a Mo vacancy in a stack of amorphous Al2O3 between Mo(110) electrodes with 6.2 more O per nm² (in the electrode's outer plane at interface 1, at a site bonded to 6 Mo + 3 O, 8.9×10¹³ per cm²) was studied in r2SCAN meta-GGA (remark: one site in one model), where its separation of the closest O–Mo pair of neighbours across the vacancy equals 2.06 angstrom.